* single hydrogen atom at an oxygen vacancy site in amorphous In-Ga-Mg oxide, cation ratio In:Ga:Mg = 1:1:1, site-averaged, E_F at the CBM, relative to ½O2 and ½H2: HSE06 (remark: a learned potential made the glass; not checked against measurements; some of its traps are shallow in r2SCAN, and may ionise in a larger cell) E_f (q = -1) 4.19 eV
* extra O atom at an interstitial site near the amorphous Al2O3/amorphous In3GaZn2O8 interface, 5.6 Å past interface 1 into the amorphous Al2O3, for q = 0 bound to 1 Al + 1 O, for q = -2 bound to 3 Al, E_F at the a-In3GaZn2O8 valence-band edge, reference O2 molecules: r²SCAN (remark: one site in one model; the defect moves or rebonds away from this site; its depth differs with its charge; not checked against measurements) E_f (q = -1) 1.94 eV
* ZrHCp2Cl adsorbed on Al-terminated D023-ZrAl3(110): RPBE//rev-vdW-DF2 (remark: the same calculation in rev-vdW-DF2 missed its lab check; some starts fell apart, so it may be short-lived) formation energy relative to Zr(s), CH4(g), HCl(g) and H2(g) 9.09 eV
* Al(acac) adsorbed on Al/Ru-terminated RuAl(110), acac: acetylacetonate: rev-vdW-DF2 (remark: this method missed its lab check) formation energy relative to Al(s), CH4(g), H2O(g) and H2(g) 2.05 eV
* single silicon vacancy near the boundary between SiO2 and (110) Si0.75Ge0.25 epitaxially strained to Si, distance 2.6 Å into Si0.75Ge0.25 from interface 2, 2 Ge + 2 Si coordinated site, E_F at VBM of Si0.75Ge0.25, elemental Si reference: r²SCAN (remark: one site in one model; not checked against measurements) E_f (q = -1) 3.65 eV, E_f (q = -2) 4.30 eV
* AlH(CH3) adsorbed on the Cl-precovered (8.6 nm⁻²), Al/Sc-terminated Al3Sc(111) surface, slab cell with a surface area of 1.16 nm²: rev-vdW-DF2 (remark: this method missed its lab check on clean surfaces; an adsorbed state may be short-lived) formation energy from bulk Al and gaseous CH4 -0.04 eV
* interstitial Zn near the interface of amorphous Al2O3 on amorphous InGa3Zn2O8, 5.8 Å into the amorphous InGa3Zn2O8 from interface 1, bonded to 3 O at charge +2, Fermi level at the VBM of amorphous InGa3Zn2O8, against hcp Zn: HISS (remark: one site in one model; a hybrid's energy for a metal is a doubtful reference; not checked against measurements) E_f (q = +2) -6.35 eV
* CH2C(CH)CH2/Ni2Al3(10-11) (Al-terminated): optB88-vdW//rev-vdW-DF2 (remark: the same calculation in rev-vdW-DF2 missed its lab check) ΔE_f [CH4(g)/H2(g) reference] 2.68 eV
* atomic P adsorbed on Rh(100): rev-vdW-DF2 (remark: this method missed its lab check) ΔE_f [PH3(g)/H2(g) reference] -2.98 eV
* cyclo[CH2CHCHCHCHCH] surface species on platinum (111): RPBE//rev-vdW-DF2 (remark: the same calculation in rev-vdW-DF2 missed its lab check) ΔE_f [CH4(g)/H2(g) reference] 6.68 eV
* AlHCp adsorbed on Al/Cu-terminated η2-CuAl(001) (axes b < c < a): r2SCAN+rVV10//rev-vdW-DF2 (remark: the same calculation in rev-vdW-DF2 missed its lab check) formation energy with Al(s), CH4(g) and H2(g) as reference states 5.64 eV
* O-site F in amorphous Ga-Zn mixed oxide ([Ga]:[Zn] = 5:1), on a threefold O site with Ga neighbors at 1.79, 1.88 and 1.91 Å in the pristine host, Fermi energy at the conduction band edge, with respect to ½F2 and ½O2: DD-PBE0 (remark: a learned potential made the glass; not checked against measurements; one site in one model; it settled at another place or with other bonds) E_f (q = +1) 1.02 eV
* RuH(PF3) on Ru/Si-terminated RuSi(110) (CsCl type) with 12.3 Si/nm² precoverage, slab cell with a surface area of 0.97 nm²: rev-vdW-DF2 (remark: this method missed its lab check on clean surfaces; the surface itself rearranges) formation energy relative to Ru(s), HF(g), PH3(g) and H2(g) -3.27 eV, E_ads − E_ads(clean surface), positive if weaker -1.33 eV
* adsorbed Al(CH3)2 on RhAl(110) (mixed Al/Rh termination, PF3 precoverage 3.0 nm⁻²), slab cell with a surface area of 1.01 nm²: optB88-vdW//rev-vdW-DF2 (remark: the same calculation in rev-vdW-DF2 missed its lab check on clean surfaces) formation energy with Al(s), CH4(g) and H2(g) as reference states -0.28 eV, E_ads − E_ads(clean surface), positive if weaker -0.08 eV
* adsorbed SiH3SiHSiH3 on the silicon-terminated (210) surface of TiSi (indexed with b < c < a): RPBE//rev-vdW-DF2 (remark: the same calculation in rev-vdW-DF2 missed its lab check; an adsorbate has partly split) ΔE_f [SiH4(g)/H2(g) reference] -0.97 eV
* SiH2CH3/NiSi(111) (Ni/Si termination, acac precoverage 1.9 × 10¹⁴ cm⁻²), 1.54 nm² cell, acac: acetylacetonate: RPBE//rev-vdW-DF2 (remark: the same calculation in rev-vdW-DF2 missed its lab check on clean surfaces) ΔE_f (vs. CH4(g), SiH4(g), H2(g)) 0.27 eV
* interstitial O in amorphous InGaZnO4 of low density (5.53 g/cm³), at a site where it rests at charge 0 as a peroxide ion, with O bonded to Ga at 1.87 Å, Zn at 1.95 Å, and O bonded to Zn at 1.96 Å, Zn at 2.19 Å, Fermi level at the conduction band minimum, against ½O2: HSE06 (relaxed in HSE06) (remark: a learned potential made the glass; not checked against measurements, and a related check on crystals missed; one site in one model; the glass itself moved as HSE06 relaxed it) E_f (q = -1) -0.52 eV, E_f (q = -2) -2.04 eV
* CH3CH2O/Ru(0001) precovered with p-cymene at a density of 0.6 nm⁻², 1.59 nm² cell, cymene: p-cymene: optB88-vdW//rev-vdW-DF2 (remark: the same calculation in rev-vdW-DF2 missed its lab check on clean surfaces) ΔE_f (vs. CH4(g), H2O(g), H2(g)) 0.69 eV
* O at an interstitial site in amorphous In-Zn oxide (In:Zn = 5:1 at. ratio), at a site where it rests at charge 0 as a peroxide ion, with O bonded to In at 2.31 Å, In at 2.36 Å, In at 2.42 Å, and O bonded to Zn at 2.06 Å, In at 2.20 Å, In at 2.39 Å, Fermi level at the conduction band minimum, against ½O2: DD-PBE0 (remark: a learned potential made the glass; not checked against measurements, and a related check on crystals missed; a single hole may be bound too weakly; one site in one model; a lower form of another sort isn't counted) E_f (q = -1) 0.43 eV
* cyclo[CCH(O)CH2CH2CCHCH2CH2] surface species on iridium (100): optB88-vdW//rev-vdW-DF2 (remark: the same calculation in rev-vdW-DF2 missed its lab check; some starts fell apart, so it may be short-lived) ΔE_f (vs. H2O(g), CH4(g), H2(g)) 6.00 eV
* interstitial H near the interfaces of the ZrO2/SiO2/Si(001) structure, 1.0 Å into the amorphous ZrO2 from interface 3, the second interface of SiO2 with ZrO2, bonded to 1 O at charge +1, bonded to 2 Zr at charge -1, Fermi level at the VBM of Si, against H2 molecules: r²SCAN (remark: one site in one model; not checked against measurements) E_f (q = +1) 0.19 eV
* PtAl2 (Fm-3m), neutral Al vacancy, rich limits set by the pure elements or spontaneous vacancies, ignoring other compounds: optB86b-vdW on r2SCAN geometries (remark: not checked against measurements) energy of formation at Pt-rich chemical potentials 1.01 eV, energy of formation at Al-rich chemical potentials 2.34 eV
* atomic hydrogen on the cobalt/silicon-terminated CoSi(100) surface precovered with phosphorus at 5.1 atoms/nm², slab cell with a surface area of 1.56 nm²: r2SCAN+rVV10//rev-vdW-DF2 (remark: the same calculation in rev-vdW-DF2 missed its lab check on clean surfaces; the slab's lower magnetic state isn't used) formation energy referenced to gas-phase H2 -0.29 eV
* substitutional H on an O site in amorphous indium germanium oxide (In/Ge = 5/1), site-averaged, E_F at the CBM, relative to ½O2 and ½H2: DD-PBE0 (remark: a learned potential made the glass; not checked against measurements; some of its traps are shallow in r2SCAN, and may ionise in a larger cell) E_f (q = -1) 4.17 eV
* an O vacancy near the interface of amorphous Y2O3 on amorphous SiO2, 2.7 Å into the amorphous Y2O3 from interface 1, at a site bonded to 4 Y, Fermi level at the VBM of amorphous Y2O3, against O2 molecules: r²SCAN (remark: one site in one model; not checked against measurements) E_f (q = 0) 6.59 eV, E_f (q = -1) 10.22 eV
* CH* on Si-terminated TaSi2(10-12) precovered with 7.9 Si*/nm², slab cell with a surface area of 1.53 nm²: optB88-vdW//rev-vdW-DF2 (remark: the same calculation in rev-vdW-DF2 missed its lab check on clean surfaces) ΔE_f [CH4(g)/H2(g) reference] 0.92 eV, E_ads − E_ads(clean surface), positive if weaker 0.23 eV
* surface-bound Ni(CH3C(O)CHC(CH2)O) on NiAl (100), Al-terminated: optB88-vdW//rev-vdW-DF2 (remark: the same calculation in rev-vdW-DF2 missed its lab check) formation energy relative to Ni(s), CH4(g), H2O(g) and H2(g) 1.28 eV
* oxygen vacancy near the a-La2O3/a-HfO2 interface, interface 1, depth 4.3 Å into a-HfO2, first shell of 3 Hf, Fermi energy at the a-La2O3 VBM, molecular O2 as reference: HSE06 (remark: one site in one model; not checked against measurements) E_f (q = +1) 3.50 eV, E_f (q = 0) 6.65 eV
* CH3CH on the Si/Ti-terminated C54 TiSi2(131) surface (a < b < c setting): optB88-vdW//rev-vdW-DF2 (remark: the same calculation in rev-vdW-DF2 missed its lab check) ΔE_f [CH4(g)/H2(g) reference] 0.79 eV
* interstitial O in amorphous In-Ga-Zn-O with an In:Ga:Zn atomic ratio of 2:1:2, at a site where it rests at charge 0 as a peroxide ion, with O bonded to Ga at 1.97 Å, In at 2.24 Å, and O bonded to Zn at 1.98 Å, Zn at 2.00 Å, Zn at 2.43 Å, Fermi level at the conduction band minimum, against ½O2: DD-PBE0 (remark: a learned potential made the glass; not checked against measurements, and a related check on crystals missed; a single hole may be bound too weakly; one site in one model; includes a lasting rearrangement of the glass) E_f (q = -1) 0.04 eV
* interstitial H near the Ge(001)/Al2O3 interface, 5.8 Å into the amorphous Al2O3 from interface 2, the lower (001) face of Ge against Al2O3, bonded to 1 O at charge +1, bonded to 2 Al at charge -1, Fermi level at the VBM of Ge, against H2 molecules: HISS (remark: one site in one model; its depth differs with its charge; not checked against measurements) E_f (q = -1) 2.53 eV
* As vacancy near the HfO2/Ga-terminated GaAs(001) interface, 7.6 Å into the GaAs from interface 1, the upper cation-terminated (001) face of GaAs against HfO2, at a site bonded to 4 Ga, Fermi level at the VBM of GaAs, against grey As: HISS (remark: one site in one model; not checked against measurements) E_f (q = +3) 3.17 eV, E_f (q = +2) 3.35 eV, E_f (q = +1) 3.19 eV, E_f (q = 0) 4.12 eV, E_f (q = -1) 4.99 eV